First-principles data

zircon-type HfSiO4, nearest-neighbor Va_O–Va_O pair, in the q = +2 charge state by r2SCAN (remark: such values missed their lab check) → initial-state O 1s BE shift vs. the perfect crystal (avg. of 2 atoms, 5.4 Å from defect center) 0.93 eV
bixbyite In2O3 [Ia-3], Ti on In's site next to a vacancy of In, on the In site with 6 O neighbours at a mean 2.18 Å and the In site with 6 O neighbours at a mean 2.19 Å, net spin 2 μB at charge +2 and 1 μB at charge +1 by HSE06 (remark: the same atoms are lower as another defect) → ΔQ in the one-dimensional configuration coordinate diagram (+2/+1) 2.87 amu^½ Å, peak atomic displacement for the +2/+1 charge-state pair 0.16 Å
AlN, nearest-neighbor Li_Al–Y_Al pair, charge -2, atom: N with 2 Al at 1.78 Å, 1 Li at 2.03 Å and 1 Y at 2.08 Å, 2.0 Å from the defect by HSE06 ΔSCF on r²SCAN geometries (remark: such values missed their lab check) → ΔE_B(N 1s) relative to the perfect crystal -2.65 eV
missing O atom near the interface of a GeO2 film on Ge(001), 2.7 Å deep in the a-GeO2 layer measured from interface 1, bonded to 2 Ge by HSE06 (remark: one site in one model; shallow levels aren't counted) → stable charge state throughout the Ge band gap 0.00 e
a bilayer of SnSSe (S-Sn-Se from the bottom) on SnSSe (Se-Sn-S from the bottom) midway between AcB CbA and AcB AcB stacking, sites lettered from the bottom, anions in capitals by r²SCAN+rVV10 (remark: not checked against measurements) → relative energy with respect to AcB CbA stacking 10.92 meV per unit cell, interlayer distance between facing atomic planes 3.173 Å
amorphous oxide of Ga and Zn in the atomic ratio 2:1, O atom (bonded to 1 Ga and 3 Zn at 1.92 to 2.12 Å), no defects, quench #5 by r2SCAN (remark: such values missed their lab check; a learned potential made the glass) → NQCC C_Q for ¹⁷O -1.34 MHz, η (EFG) 0.65
amorphous In-Ga-Zn oxide (In:Ga:Zn = 3:1:1), Ga atom (bonded to 4 O; 3.85 Å from the defect) at an O vacancy with one H 2.2 Å away (charge -1; as H on metal; the missing O was bonded to 4 In; the metals nearest to the vacant site are In at 1.8 Å, In at 2.0 Å, In at 2.4 Å, In at 2.6 Å and In at 3.7 Å) by HSE06 on r²SCAN geometries (remark: such values missed their lab check; a learned potential made the glass; it may ionize in a larger cell; metals trap two of the electrons, and in HSE06 such forms are almost never as stable as charge +1) → nuclear quadrupole coupling constant C_Q of ⁷¹Ga 23.7 MHz
initially bare TiN(111), ending in Ti, then modified (N replaced by 3 Cl: 3.2 per nm²), recoil ejection of Cl from the surface, Cl recoil perpendicular to and away from the surface, outermost site, 3 Cl–Ti surface bonds, cell area 0.93 nm², 0 K by RPBE on r²SCAN geometries (remark: not checked against measurements) → single-point removal energy of neutral Cl with no geometry optimization 3.99 eV
ZrSiO4 [I41/amd], P on Si's site, net spin 1 μB at charge -2 and 0 μB at charge -3, in a metastable form at charge -3 by DD-r²SCAN (remark: one charge is never the lowest (negative U); a lower electronic state was found; such values missed their lab check) → PL FWHM (0 K, hole capture, initial charge -3) 0.57 eV
Si–H-terminated 4H-SiC(0001) (one H on each outermost Si), recoil ejection of SiH from the surface, kick 50° from the outward normal at a random open azimuth to the group SiH as a whole, which has 3 Si-C bonds to the surface and whose Si lies 1.49 Å below the highest atom, 0.98 nm² cell at 0 K by PBEsol on r²SCAN geometries (remark: not checked against measurements) → frozen-geometry removal energy E_rem of neutral SiH 10.71 eV
reaction Al(MeCp)Cl* → AlCl* + (MeCp)* on Al-terminated D023-ZrAl3(110) by rev-vdW-DF2 (remark: this method missed its lab check) → energy barrier for the surface reaction from the adsorbed initial state 0.44 eV
near-interfacial V_O defect with one H atom added, a-Hf0.5Zr0.5O2 on a-SiO2, distance from interface 1 into the amorphous Hf0.5Zr0.5O2: 0.3 Å by r2SCAN (remark: one site in one model; a lower structure may be missing; not checked against measurements) → H binding energy relative to interstitial H 4.0 Å into a-SiO2, positive if bound, E_F at midgap of a-Hf0.5Zr0.5O2 1.33 eV
(001)-oriented polar orthorhombic ZrO2 (space group Pca2_1) between short-circuited titanium-terminated TiN(111) electrodes, 8 cation planes thick, rock-salt TiN strained to fit the film, abrupt single-domain model, polarization counted from cubic fluorite, with 1/2 N added for each outermost cation at its top interface, polarized away from the top interface by RPBE on r²SCAN+rVV10 geometries (remark: not checked against measurements; a band edge is near the Fermi level in r2SCAN+rVV10, so carriers may spill into the film; electrons in the film probably pin an interface's barrier; a band edge is near the Fermi level in r2SCAN+rVV10, so carriers may spill into the film in the reference capacitor; electrons in the film probably pin an interface's barrier in the reference capacitor) → change in conduction band offset at the top electrode relative to the stoichiometric interface 0.10 eV
InAlP2 (P-4m2) with C on 12.5% of the In sites (1.4×10²¹ cm⁻³), ordered alloy, periodic array of neutral dopants, at the undoped r2SCAN lattice, site symmetry m, no spin-orbit coupling by LAK on r²SCAN geometries (remark: not checked against measurements; another form is close in energy, and other methods may prefer it; one dopant per cell can't show mixed charge states) → free-carrier-to-dopant ratio n_free/N_dop (carriers in host bands) 0.00
GaAs, Au_Ga, charge state 0, 2 unpaired spins, defect concentration 1e20 cm⁻³ by r²SCAN + T-matrix and Boltzmann transport (remark: this method missed its lab check; leaves out scattering by the defect's spin or reorientation; rough, as its electronic state depends on the k-points; sensitive to a small gap between the defect's levels) → lattice contribution to thermal conductivity at 300 K including boundary scattering with L_b = 20 nm 5.13 W m⁻¹ K⁻¹, lattice contribution to thermal conductivity at 300 K including boundary scattering with L_b = 100 nm 8.84 W m⁻¹ K⁻¹, lattice contribution to thermal conductivity at 300 K including boundary scattering with L_b = 1000 nm 12.5 W m⁻¹ K⁻¹
Al4Sb3As [#215], Ru_i, ordered alloy by HSE06 (remark: a lower state may be missing; spin-orbit coupling matters here, and is left out; less sure for a partly filled d or f shell; this method missed its lab check) → (1+/0) thermodynamic transition level above the valence band edge 0.63 eV, (1+/0) thermodynamic transition level below the conduction band edge 0.80 eV
Ru(0001) with one fcc-bound H atom per top-layer Ru atom, O atom (in a molecule with no bond to the surface; bonded to C and Hf; O-C 1.39 Å, O-Hf 1.90 Å) of intact adsorbed Hf(OMe)4, surface coverage 0.99 nm⁻² by r²SCAN on r²SCAN+rVV10 geometries (remark: the hole is probably overscreened in this small cell) → final-state Bader charge of O, including the core-hole charge -0.70 e, ΔN_Bader of the adsorbate (core-hole state minus ground state, overestimates charge transfer) 0.40
the gas-phase ion-pair formation e⁻ + SeH(NiPr2) → SeH⁻ + NiPr2⁺ (rearranged) + e⁻ by r²SCAN-D4//ωB97X-D3(BJ) (remark: not checked against measurements) → thermodynamic threshold (T = 0 K) 4.34 eV
arsenic-doped 2H-MoTe2 (P63/mmc) at a doping level of 2.6×10²⁰ atoms/cm³ (1% Te-site substitution), bulk layered compound, periodic impurities in the neutral charge state, lattice vectors from r2SCAN+rVV10 before doping, SOC off by r²SCAN on r²SCAN+rVV10 geometries (remark: the same calculation in HSE06 missed its lab check) → plasma effective mass of holes (undoped host, rigid bands, same carrier density) 1.30 m_e, unscreened plasma frequency ħω_p (rigid-band model of the undoped host, same hole density) 0.524 eV
aqueous [SbOF3(OH)2]²⁻ ion, singlet octahedral complex by B3LYP-D4/C-PCM with no outer waters → distance from the most positive H to its bonded O atom 0.971 Å, zero-point energy 89.6 kJ mol⁻¹, CN(Sb) 6
amorphous Ga2O3, Ga atom (bonded to 4 O; 3.63 Å from the defect) at an O vacancy holding one H (charge -1; as H on metal; the missing O was bonded to 3 Ga; nearest metals Ga at 1.5 Å, Ga at 1.8 Å, Ga at 2.2 Å, Ga at 3.3 Å and Ga at 3.4 Å) by HSE06 on r²SCAN geometries (remark: such values missed their lab check; a learned potential made the glass; metals trap two of the electrons) → nuclear quadrupole coupling constant C_Q of ⁷¹Ga -17.3 MHz
amorphous Ta3N5, reaction Ta-N + H2 → Ta-H + H-N of one molecule with one Ta-N bond, at one 2.15 Å bond picked as typical, with the attacked Ta bonded to 6 N, and the leaving N to 4 Ta at angles of 77°, 103° and 163° to the bond by PBE0-D3(BJ) on r²SCAN+rVV10 geometries (remark: not checked against measurements; a learned potential made the glass; other bonds change too; the search is unsure in glasses with a metal) → E(pre-reaction complex) − E(empty glass) − E(free molecule) 1.40 eV
CoAl [Pm-3m], randomly placed Al atoms on Co sites, 6.1 per 100 lattice sites, or 12% of the Co sites, begun with parallel moments by r²SCAN on PBEsol geometries (remark: this functional tends to overestimate metals' moments) → average magnitude of the atomic magnetic moments 0.23 μB, maximum absolute atomic magnetic moment 0.82 μB
GaP [#216], As_Ga at the P-core Lomer edge dislocation, Burgers vector 1/2⟨110⟩, line along ⟨110⟩, glide plane (001), core structure: 5/7 ring, one defect per 15.4 Å of line by dielectric-dependent r²SCAN hybrid on r²SCAN geometries (remark: the same calculation in r2SCAN missed its lab check in Si; may be much too strong, as the cell's other dislocations add to the shear; the crystal between the cell's cores is strongly sheared) → E_b to the dislocation (E_b > 0 attractive), E_F at midgap, q_core = 0, q_bulk = +1 1.19 eV